{"compound": "lead palladium oxide PbPd₂O₂", "space_group": "No. 15", "system": "non-spin-polarized", "method": "r²SCAN", "V/N [Å^3/atom]": 15.3}
{"compound": "Ba₂SbCl", "space_group": "No. 166", "method": "HSEsol", "V/N [Å^3/atom]": 38.8}
{"compound": "vanadium iridium boride VIrB", "space_group": "No. 62", "method": "r²SCAN", "V/N [Å^3/atom]": 11.2}
{"compound": "cesium zinc tungsten oxide Cs₂Zn₂W₃O₁₂", "space_group": "No. 146", "method": "r²SCAN", "V/N [Å^3/atom]": 17.8}
{"compound": "CuBeScTe3", "space_group": "R3m", "method": "r²SCAN", "V/N [Å^3/atom]": 24.9}
{"compound": "EuVO4", "space_group": "I41/amd", "method": "r²SCAN", "V/N [Å^3/atom]": 13.9}
{"compound": "Rh5Ga3", "space_group": "Pbam", "method": "GGA-PBE", "V/N [Å^3/atom]": 14.1}
{"compound": "K₃Ac₂Te₄I", "space_group": "No. 8", "method": "r²SCAN+rVV10", "V/N [Å^3/atom]": 44.9}